Q: What does r²SCAN+rVV10 give for the band of the torsion of CH3 bonded to N (mixed with the antisymmetric Hf-N stretch of N bonded to two C and Hf; rock of CH3 bonded to N; one mode per cell) at the reacting site before the step O-H* + O-Hf(C5H5)(NMe2)2* → (O)2Hf(C5H5)(NMe2)* + HNMe2 (earlier: HfCp(NMe2)3 binds at O-H and loses NMe2 as HNMe2) on amorphous SiO2 surface with 4.1 OH groups per nm² (in-plane cell area of 1.5 nm²) (remark: one small patch, and a learned potential made the glass)?
A: The portion of the band attributable to the stated motion is 49 %.